Calculated properties

crystal  space group  system  functional  surface energy σ [J/m^2]  expt.
Mg11Cd4BeTe16  I-42m  (001) surface  r2SCAN  0.65  -
wurtzite gallium phosphide(10-10) surface  P63mc  -  r2SCAN+rVV10  0.92  GaP (F-43m): surface energy = 2 J/m² (single crystal, (111) face, indentation bend fracture)